Simulation summary

LaSc2NC2 (space group P-3m1) (on the lattice of LaSc2NO2) was studied in HISS, where its lowest optical phonon at the zone centre (negative if imaginary) equals 121.2 cm⁻¹.

KLiGeF6 (space group P312) was studied in r²SCAN+D3(BJ)-ATM, where its mean electron effective mass equals 0.71 electron masses.

Within MACE-MPA-0 (machine-learned potential), Ag2GeTe2O (space group Cmc2_1) is found to have a formation energy of -0.45 eV per atom.

Within r²SCAN+SOC, In3Sn2 (space group P-3m1) is found to have a volume of 29.0 Å³ per atom.

Within MACE-MPA-0 (machine-learned potential), ZrPtCuSn (space group F-43m) (remark: without LO-TO splitting) is found to have a highest zone-center phonon frequency of 169 cm⁻¹.

Within PBEsol+DMFT, CrAu3 (space group Pm-3m) (on the lattice of CrIr3) is found to have a largest lasting moment of a d shell in the paramagnet of 4.192 μB and a largest instantaneous moment of a d shell of 4.290 μB.

Within PBEsol, Rb2SrSnS4 (space group I-42m) (on the lattice of K2SrSnS4) (remark: without LO-TO splitting) is found to have a highest zone-center phonon frequency of 326 cm⁻¹.

Y4Te3Se3S (space group C2) was studied in HSE06 (remark: doubtful: it includes the strain energy of another functional's geometry), where its energy of mixing from Y4Te3S4 and Y4Te3Se4 in the C2/m structure equals 6.372 meV/atom.

Within HSE06, NbCo5 (space group P-62m) (remark: doubtful: the cell isn't fully relaxed) is found to have a net magnetic moment of 1.38 μB per atom.

Li2HgSnSSe3 (space group Cm) was studied in v2-sregTM, where its computed smallest direct gap equals 1.247 eV.

NbZrN (space group P4/nmm) was studied in PBEsol, where its Poisson's ratio (Hill average) equals 0.335, its longitudinal speed of sound in a polycrystal equals 6.297 km/s, its transverse speed of sound in a polycrystal equals 3.135 km/s and its elastic Debye temperature equals 429.5 K.

Within HSE06, W3N (space group P6_322) is found to have a lowest optical phonon at the zone centre (negative if imaginary) of 110.6 cm⁻¹.